[PBEsol on r2SCAN+rVV10 geometries] CaTiO₃ perovskite, 2 Ca replaced by K and 2 Ti replaced by Nb, 8 formula units, one quasi-random cell, stress-free, space group Cc, pseudocubic axes a ≤ b ≤ c (remark: not checked against measurements): mean Born effective charge of Ti along a = 6.85 e, mean Born effective charge of Ti along b = 6.85 e, mean Born effective charge of Ti along c = 5.83 e, mean Born effective charge of Nb along a = 7.81 e, mean Born effective charge of Nb along b = 7.81 e, mean Born effective charge of Nb along c = 7.20 e
[PBEsol on r2SCAN+rVV10 geometries] anatase-type TiO₂–SnO₂ superlattice with (100) stacking, 2 and 1 cation planes in turn, stress-free, space group Imma, the ideal anatase cell's axes (remark: not checked against measurements): mean Born effective charge of Ti along a = 5.85 e, mean Born effective charge of Ti along b = 6.08 e, mean Born effective charge of Ti along c = 5.53 e, mean Born effective charge of Sn along a = 4.91 e, mean Born effective charge of Sn along b = 4.15 e, mean Born effective charge of Sn along c = 4.33 e
[PBEsol on r2SCAN+rVV10 geometries] rutile-structured TiO₂ with W-for-Ti substitutions and Ti vacancies (2 and 1, respectively, per 16 f.u.), lowest arrangement found, stress-free, space group Fmmm, the ideal rutile cell's axes a ≤ b (remark: not checked against measurements): mean Born effective charge of Ti along a = 6.16 e, mean Born effective charge of Ti along b = 6.16 e, mean Born effective charge of Ti along c = 7.45 e, mean Born effective charge of W along a = 8.50 e, mean Born effective charge of W along b = 8.50 e, mean Born effective charge of W along c = 6.08 e